Crystal, Space group, Functional, Remark, ΔH_mix relative to ScInN2 (R-3m) and ScGaN2 (R-3m) [meV atom⁻¹]
Sc3In2GaN6, "C2/m, no. 12", PBE0, doubtful: it includes the strain energy of another functional's geometry, 21.93